Calculated properties

According to DFT-PBEsol, a neutral Al vacancy (next to 10 Al and 2 Ni) in NiAl7 (Fm-3m) (64-atom cell) (remark: doubtful) has a density of states within about 0.4 eV of the Fermi level of 0.465 states/eV per atom.
At the DFT-r2SCAN level, the (11-20) face of calcium lead telluride (CaPb2Te3) (P-3m1, #164) (t_film = 11.3 Å) shows an electron affinity of 3.6 eV.
According to PET-MAD-S 1.6 (machine-learned potential), the (1 0 0) face of Ba2MgAsSb (Cmc21, #36) (t_film = 7.1 Å) has a surface energy of 0.8 J/m2.
According to r2SCAN+D3(BJ), a P-on-O substitution (site 3 of 7) in Al2Ti2GeO9 (C2/m, #12) (1 out of 18) has a calculated gap between filled and empty levels of 0.000 eV.
At the TM level, K2TeI2Br2 (Fmmm, #69) shows a mean electron mass of 0.38 m_e.
At the DFT-HSE06 level, a neutral N interstitial in Sc8CN3S3 (R-3m) (30-atom cell) shows a density of states within about 0.4 eV of the Fermi level of 0.230 states/eV per atom.
At the HSE12 level, the (11-20) face of sodium lutetium oxide (NaLuO2) (R-3m, #166) (t_film = 9.9 Å) shows a calculated band gap of 4.1 eV.
At the DFT-PBEsol level, sodium lithium gold bromide (Na3LiAu4Br8) (R-3m, #166) shows an energy of formation of -0.8 eV/atom.
According to MACE-MPA-0 (machine-learned potential), SrCaCo4GaB3 (C2, #5) has a shear modulus (Hill average) of 40.63 GPa, a Young's modulus (Hill average) of 108.7 GPa, a highest zone-centre vibration of the computed cell of 568.4 cm⁻¹, a Poisson's ratio (Hill average) of 0.338, a longitudinal speed of sound in a polycrystal of 5.522 km/s and a transverse speed of sound in a polycrystal of 2.730 km/s.
According to DFT-HSE06, a Bi-on-Sn substitution (site 1 of 2) in lead tin telluride (PbSn3Te4) (Cmmm, #65) (1 out of 12) has a calculated gap between filled and empty levels of 0.000 eV.
At the DFT-r2SCAN level, a neutral vacancy on the Ti sublattice (next to 3 C and 3 N) in Ti3Cr2C2N3 (R-3m, #166) (supercell size: 40 atoms, reference: pure elements) shows a defect formation energy of 6.1 eV.
At the DFT-HSE06 level, Rh5Si2Ge (Pbam) shows an energy of formation of -0.9 eV/atom.